Computed values

| compound | symmetry | theory | remark | formation energy [eV/atom] | observed |
|---|---|---|---|---|---|
| InAgAu | R3m, No. 160 | DFT (PBEsol) | - | -0.01 | - |
| ordered Hf0.5Zr0.5NbO4 | Pmm2, No. 25 | r2SCAN meta-GGA | doubtful: it includes the strain energy of another functional's geometry | -3.13 | - |
| LaAlO3 | Imma | PBEsol+D3(BJ) | doubtful: it includes the strain energy of another functional's geometry | -3.47 | La2Al2O6 (R-3c): formation enthalpy -3588 kJ/mol, or -3.7185 eV/atom (298 K) |
| Y2PCl2F | Pmmm, No. 47 | DFT (PBEsol) | - | -2.05 | - |